Computed values

At the LDA level, NaLiHg2I6 [Cm, #8] (remark: doubtful: it includes the strain energy of another functional's geometry) shows an energy relative to the composition-weighted average of NaHgI3 and LiHgI3 in their C2/m forms of 2.744 meV per atom.